Relaxed structures from a DFT study of atomic Cl adsorbed on Si-terminated Mo3Si(110) precovered with 5.9 I per nm²

They can include metastable forms and reference structures, such as a clean host or a free molecule. Learned potentials proposed many of the starting structures, and made any amorphous part.

A slab (ClI8Mo48Si24), relaxed in rev-vdW-DF2 with the first 32 atoms held:
81
Lattice="11.9807 0 0 -3.9936 11.2955 0 0 0 22.5" pbc="T T F"
Si 5.99 0 6
Si 9.984 1.412 6
Si 1.997 2.824 6
Si 5.99 4.236 6
Si -1.997 5.648 6
Si 1.997 7.06 6
Si 5.99 8.472 6
Si -1.997 9.884 6
Mo 0.499 0.706 6.865
Mo 3.494 0.706 6.865
Mo -0.499 3.53 6.865
Mo 8.486 3.53 6.865
Mo 4.493 6.354 6.865
Mo 7.488 6.354 6.865
Mo 0.499 9.178 6.865
Mo 3.494 9.178 6.865
Mo 7.987 0.706 7.729
Mo 5.99 2.118 7.729
Mo 3.994 3.53 7.729
Mo 1.997 4.942 7.729
Mo 0 6.354 7.729
Mo -1.997 7.766 7.729
Mo 7.987 9.178 7.729
Mo 5.99 10.589 7.729
Mo 1.498 2.118 8.594
Mo 10.483 2.118 8.594
Mo 6.489 4.942 8.594
Mo 9.485 4.942 8.594
Mo 2.496 7.766 8.594
Mo 5.491 7.766 8.594
Mo -1.498 10.589 8.594
Mo 1.498 10.589 8.594
Si 11.97 0.002 9.433
Si 4.002 1.411 9.432
Si 7.984 2.824 9.443
Si 3.999 5.646 9.432
Si 7.988 7.064 9.43
Si -0.006 8.474 9.43
Si 3.983 9.884 9.444
Si 0.003 4.252 9.452
Mo 9.41 0.63 10.327
Mo 6.557 0.807 10.349
Mo 5.45 3.43 10.331
Mo 2.538 3.616 10.304
Mo 1.451 6.285 10.34
Mo -1.45 6.432 10.314
Mo -2.567 9.098 10.321
Mo 6.537 9.268 10.318
Mo 1.996 0.709 11.112
Mo 0.007 2.123 11.115
Mo 9.983 3.525 11.13
Mo 7.99 4.942 11.145
Mo 5.995 6.366 11.089
Mo 3.979 7.756 11.149
Mo 1.991 9.161 11.13
Mo 0.007 10.593 11.11
Mo 4.382 1.917 12.116
Mo 0.424 4.805 12.146
Mo 3.563 5.109 12.06
Mo 8.372 7.584 12.13
Mo -0.381 7.92 12.066
Mo 4.39 10.399 12.127
Mo 7.614 10.747 12.105
Mo 7.635 2.348 12.252
Si 6.005 0.042 12.7
Si 9.964 1.398 12.684
Si 2.009 2.899 12.697
Si 5.971 4.23 12.676
Si -1.972 5.716 12.702
Si 6.009 8.513 12.69
Si -2.05 9.874 12.68
Si 1.944 7.006 12.862
I 4.701 5.173 14.703
I 11.226 0.465 14.809
I 3.241 1.775 14.784
I -0.708 4.793 14.833
I 7.483 7.733 14.845
I -0.777 8.986 14.77
I 3.393 10.455 14.794
I 7.806 2.801 14.988
Cl 2.127 7.221 14.995

A slab (ClI8Mo48Si24), relaxed in rev-vdW-DF2 with the first 32 atoms held:
81
Lattice="11.9807 0 0 -3.9936 11.2955 0 0 0 22.5" pbc="T T F"
Si 5.99 0 6
Si 9.984 1.412 6
Si 1.997 2.824 6
Si 5.99 4.236 6
Si -1.997 5.648 6
Si 1.997 7.06 6
Si 5.99 8.472 6
Si -1.997 9.884 6
Mo 0.499 0.706 6.865
Mo 3.494 0.706 6.865
Mo -0.499 3.53 6.865
Mo 8.486 3.53 6.865
Mo 4.493 6.354 6.865
Mo 7.488 6.354 6.865
Mo 0.499 9.178 6.865
Mo 3.494 9.178 6.865
Mo 7.987 0.706 7.729
Mo 5.99 2.118 7.729
Mo 3.994 3.53 7.729
Mo 1.997 4.942 7.729
Mo 0 6.354 7.729
Mo -1.997 7.766 7.729
Mo 7.987 9.178 7.729
Mo 5.99 10.589 7.729
Mo 1.498 2.118 8.594
Mo 10.483 2.118 8.594
Mo 6.489 4.942 8.594
Mo 9.485 4.942 8.594
Mo 2.496 7.766 8.594
Mo 5.491 7.766 8.594
Mo -1.498 10.589 8.594
Mo 1.498 10.589 8.594
Si 11.975 0.001 9.439
Si 7.993 2.822 9.431
Si 0.005 4.244 9.428
Si 3.988 5.651 9.433
Si 7.976 7.059 9.445
Si -0.01 8.471 9.435
Si 4.002 9.883 9.428
Si 3.997 1.43 9.454
Mo 9.443 0.602 10.341
Mo 6.529 0.791 10.305
Mo 5.447 3.464 10.348
Mo 2.544 3.609 10.318
Mo 1.429 6.276 10.326
Mo -1.45 6.445 10.32
Mo -2.57 9.103 10.322
Mo 6.557 9.277 10.349
Mo 1.994 0.698 11.128
Mo 0.006 2.122 11.137
Mo 9.99 3.548 11.074
Mo 5.984 6.336 11.132
Mo 4.001 7.771 11.113
Mo 1.995 9.18 11.115
Mo 0.003 10.59 11.115
Mo 7.975 4.935 11.152
Mo 7.549 2.276 12.032
Mo 4.413 1.979 12.142
Mo 0.384 4.761 12.125
Mo 3.624 5.091 12.077
Mo 8.388 7.586 12.121
Mo -0.375 7.92 12.111
Mo 4.37 10.379 12.113
Mo 7.632 10.819 12.237
Si 5.991 0.069 12.699
Si 9.993 1.431 12.663
Si 2.012 2.892 12.701
Si -1.987 5.686 12.695
Si 1.944 7.045 12.687
Si 6 8.513 12.695
Si -2.023 9.864 12.684
Si 5.95 4.172 12.866
Cl 8.816 2.205 14.321
I 3.226 1.933 14.817
I -0.607 4.842 14.839
I 3.236 6.137 14.775
I 7.38 7.665 14.78
I -0.758 8.939 14.82
I 3.301 10.379 14.802
I 11.683 0.039 14.976
I 6.32 4.195 15.449

A slab (ClI8Mo48Si24), relaxed in rev-vdW-DF2 with the first 32 atoms held:
81
Lattice="11.9807 0 0 -3.9936 11.2955 0 0 0 22.5" pbc="T T F"
Si 5.99 0 6
Si 9.984 1.412 6
Si 1.997 2.824 6
Si 5.99 4.236 6
Si -1.997 5.648 6
Si 1.997 7.06 6
Si 5.99 8.472 6
Si -1.997 9.884 6
Mo 0.499 0.706 6.865
Mo 3.494 0.706 6.865
Mo -0.499 3.53 6.865
Mo 8.486 3.53 6.865
Mo 4.493 6.354 6.865
Mo 7.488 6.354 6.865
Mo 0.499 9.178 6.865
Mo 3.494 9.178 6.865
Mo 7.987 0.706 7.729
Mo 5.99 2.118 7.729
Mo 3.994 3.53 7.729
Mo 1.997 4.942 7.729
Mo 0 6.354 7.729
Mo -1.997 7.766 7.729
Mo 7.987 9.178 7.729
Mo 5.99 10.589 7.729
Mo 1.498 2.118 8.594
Mo 10.483 2.118 8.594
Mo 6.489 4.942 8.594
Mo 9.485 4.942 8.594
Mo 2.496 7.766 8.594
Mo 5.491 7.766 8.594
Mo -1.498 10.589 8.594
Mo 1.498 10.589 8.594
Si 11.975 -0.001 9.43
Si 4.001 1.418 9.424
Si 7.987 2.83 9.448
Si 4.005 5.641 9.43
Si 7.988 7.058 9.444
Si -0.007 8.477 9.428
Si 3.993 9.879 9.438
Si -0.002 4.254 9.456
Mo 9.402 0.637 10.323
Mo 6.561 0.8 10.325
Mo 5.465 3.434 10.332
Mo 2.544 3.617 10.303
Mo 1.449 6.285 10.335
Mo -1.457 6.434 10.322
Mo -2.578 9.084 10.337
Mo 6.562 9.254 10.329
Mo 1.998 0.711 11.105
Mo 0.01 2.129 11.108
Mo 9.972 3.509 11.136
Mo 6 6.369 11.118
Mo 3.975 7.751 11.114
Mo 2 9.167 11.134
Mo 0.011 10.6 11.091
Mo 7.988 4.936 11.175
Mo 4.381 1.923 12.092
Mo 0.439 4.806 12.137
Mo 3.579 5.115 12.062
Mo -0.362 7.925 12.054
Mo 4.347 10.444 12.095
Mo 7.647 10.768 12.095
Mo 7.604 2.266 12.3
Mo 8.336 7.571 12.258
Si 6.033 0.068 12.669
Si 9.966 1.395 12.69
Si 2.02 2.908 12.695
Si 5.983 4.193 12.694
Si -1.969 5.688 12.697
Si 5.993 8.485 12.68
Si -2.041 9.87 12.68
Si 1.955 7 12.858
I 11.45 0.648 14.744
I 4.799 5.249 14.708
I -0.616 9.13 14.704
I 3.324 1.836 14.779
I -0.747 4.796 14.816
I 4.74 9.495 14.753
Cl 2.1 7.229 14.997
I 8.1 7.361 15.005
I 7.645 2.31 15.079

A slab (ClI8Mo48Si24), relaxed in rev-vdW-DF2 with the first 32 atoms held:
81
Lattice="11.9807 0 0 -3.9936 11.2955 0 0 0 22.5" pbc="T T F"
Si 5.99 0 6
Si 9.984 1.412 6
Si 1.997 2.824 6
Si 5.99 4.236 6
Si -1.997 5.648 6
Si 1.997 7.06 6
Si 5.99 8.472 6
Si -1.997 9.884 6
Mo 0.499 0.706 6.865
Mo 3.494 0.706 6.865
Mo -0.499 3.53 6.865
Mo 8.486 3.53 6.865
Mo 4.493 6.354 6.865
Mo 7.488 6.354 6.865
Mo 0.499 9.178 6.865
Mo 3.494 9.178 6.865
Mo 7.987 0.706 7.729
Mo 5.99 2.118 7.729
Mo 3.994 3.53 7.729
Mo 1.997 4.942 7.729
Mo 0 6.354 7.729
Mo -1.997 7.766 7.729
Mo 7.987 9.178 7.729
Mo 5.99 10.589 7.729
Mo 1.498 2.118 8.594
Mo 10.483 2.118 8.594
Mo 6.489 4.942 8.594
Mo 9.485 4.942 8.594
Mo 2.496 7.766 8.594
Mo 5.491 7.766 8.594
Mo -1.498 10.589 8.594
Mo 1.498 10.589 8.594
Si 0.001 0 9.441
Si 3.987 1.414 9.445
Si 7.993 2.826 9.437
Si 0.014 4.232 9.426
Si 3.989 5.641 9.423
Si 7.98 7.065 9.43
Si 3.994 9.89 9.423
Si -0.019 8.464 9.459
Mo 9.437 0.607 10.341
Mo 6.523 0.808 10.323
Mo 5.425 3.435 10.326
Mo 2.576 3.59 10.337
Mo 1.43 6.282 10.307
Mo -1.453 6.42 10.345
Mo -2.557 9.112 10.325
Mo 6.553 9.283 10.341
Mo 0 2.112 11.109
Mo 9.996 3.557 11.098
Mo 7.998 4.941 11.134
Mo 5.984 6.338 11.09
Mo 3.989 7.766 11.103
Mo 1.988 9.168 11.107
Mo 0.014 10.605 11.135
Mo 2.005 0.705 11.172
Mo 7.57 2.295 12.062
Mo 0.358 4.81 12.069
Mo 3.647 5.12 12.09
Mo 8.39 7.578 12.061
Mo -0.4 7.857 12.148
Mo 4.362 10.368 12.09
Mo 7.629 10.798 12.244
Mo 4.399 1.958 12.295
Si 5.994 0.018 12.692
Si 10.013 1.425 12.657
Si 2.046 2.839 12.692
Si 5.949 4.171 12.677
Si 1.927 7.019 12.697
Si 5.98 8.519 12.677
Si -2.024 9.847 12.7
Si -1.968 5.685 12.87
Cl 8.791 2.102 14.337
I 0.651 3.635 14.688
I 7.186 7.447 14.686
I 3.376 6.176 14.777
I -0.787 9.003 14.827
I 3.285 10.312 14.77
I 7.67 11.142 14.992
I 4.358 1.914 15.075
I 9.728 5.313 15.499
